Simulation summary

HSE06 predicts that SrPaMo2O8 (I-4) has a size of the largest magnetic moment inside any molybdenum atomic sphere of 0.96 Bohr magnetons and a size of the largest magnetic moment inside any protactinium atomic sphere of 0.15 Bohr magnetons.

HSE06 predicts that CsAgFeCl6 (C2) has a size of the largest magnetic moment inside any iron atomic sphere of 4.08 Bohr magnetons, a size of the largest magnetic moment inside any silver atomic sphere of 0.42 Bohr magnetons and a size of the largest magnetic moment inside any chlorine atomic sphere of 0.21 Bohr magnetons.

HSE06 gives CdFe3(CO3)4 (P1) a size of the largest magnetic moment inside any iron atomic sphere of 3.48 Bohr magnetons.

HSE06 predicts that ZnMoO2 (R-3m) has a size of the largest magnetic moment inside any molybdenum atomic sphere of 1.63 Bohr magnetons.